Simulation summary

| Crystal | Space group | Method | Softest optical mode frequency at q = 0 (negative if unstable) [cm⁻¹] |
|---|---|---|---|
| CoPtAg₂Al₄ | #99 | SevenNet-0 (machine-learned potential) | 19.88 |